Computed values

| formula | space group | method | remark | result | observed |
|---|---|---|---|---|---|
| In<sub>2</sub>ClF | Pmc2<sub>1</sub>, #26 | r²SCAN+rVV10 | - | volume per atom 24.4 Å^3/atom | - |
| SrNiF<sub>6</sub>(11-20)/SnSe(100) (Pnma) stack | - | r²SCAN+rVV10 | - | work of interfacial separation 1.03 J/m2; shortest interfacial contact distance 2.02 Å; interface dipole potential 2.69 eV | - |
| Ag(111)/MgTe(10-10) stack | - | r²SCAN+rVV10 | - | shortest interfacial contact distance 2.68 Å; interface dipole potential -0.207 eV | - |
| TiC(100)/SnO<sub>2</sub>(100) stack | - | r²SCAN+rVV10 | - | shortest interfacial contact distance 1.35 Å; interface dipole potential -1.74 eV | - |
| Na<sub>4</sub>TeO<sub>5</sub> | P-1, #2 | r2SCAN | - | magnetic moment per atom 0.00 μ_B/atom | - |
| LaGaO<sub>3</sub>(001)/BiAlO<sub>3</sub>(11-20) interface | - | r²SCAN+rVV10 with HSE06 band edges | - | E<sub>v</sub>(LaGaO<sub>3</sub>) - E<sub>v</sub>(BiAlO<sub>3</sub>) -0.411 eV; E<sub>c</sub>(LaGaO<sub>3</sub>) - E<sub>c</sub>(BiAlO<sub>3</sub>) 1.41 eV | - |
| YScO<sub>3</sub>(001)/CdTe(110) interface | - | r²SCAN+rVV10 with HSE06 band edges | - | E<sub>v</sub>(YScO<sub>3</sub>) - E<sub>v</sub>(CdTe) -2.05 eV; E<sub>c</sub>(YScO<sub>3</sub>) - E<sub>c</sub>(CdTe) 2.96 eV | - |
| Pm-3m MgAu(110) on Pmc21 AlGaN2(010) [wurtzite (10-10)], fit 2 | - | r²SCAN+rVV10 | - | shortest interfacial contact distance 2.11 Å; interface dipole potential -0.689 eV | - |
| Pmc21 AlGaN2(100) [wurtzite (11-20)] on I-4 ZnGa2S4(100) | - | r²SCAN+rVV10 | - | work of interfacial separation 0.495 J/m2; shortest interfacial contact distance 2.40 Å; interface dipole potential 0.529 eV | - |
| TaN(10-11) (P-62m) contact on hexagonal GaN(11-20) | - | r²SCAN+rVV10 with HSE06 band edges | this method failed a lab check: a barrier's change between two metals on one substrate | n-SBH 0.826 eV; p-SBH 2.37 eV | TaN on GaN: Schottky barrier for electrons = 0.68 eV |
| zinc aluminate spinel | - | r2SCAN | - | magnetic moment per atom 0.00 μ_B/atom | - |
| TiAl(101) in contact with ZrO<sub>2</sub>(001) (tetragonal zirconia structure) | - | r²SCAN+rVV10 | this method failed a lab check: a work of adhesion's change between two substrates | work of separation (WoS) 1.98 J/m2; W<sub>ad</sub> (capped at 2γ_metal) 1.98 J/m2; equilibrium wetting angle θ<sub>eq</sub> 91.8 deg | - |
| Fm-3m Xe(110) on P63/mmc SrIn2P2(0001) | - | r²SCAN+rVV10 with HSE06 band edges | - | E<sub>v</sub>(Xe) - E<sub>v</sub>(SrIn<sub>2</sub>P<sub>2</sub>) -3.93 eV; E<sub>c</sub>(Xe) - E<sub>c</sub>(SrIn<sub>2</sub>P<sub>2</sub>) 2.04 eV | - |
| HfS<sub>2</sub>/PdS<sub>2</sub> vdW heterojunction | - | r²SCAN+rVV10 with HSE06 band edges | - | E<sub>c</sub>(HfS<sub>2</sub>) - E<sub>c</sub>(PdS<sub>2</sub>) -0.843 eV | - |
| YOF(0001)/La<sub>3</sub>TaO<sub>7</sub>(110) stack | - | r²SCAN+rVV10 | - | work of interfacial separation 1.01 J/m2; shortest interfacial contact distance 2.21 Å; interface dipole potential 1.50 eV | - |
| Lu/InP(001) contact | - | r2SCAN | - | interfacial energy γ -2.76 J/m2 | - |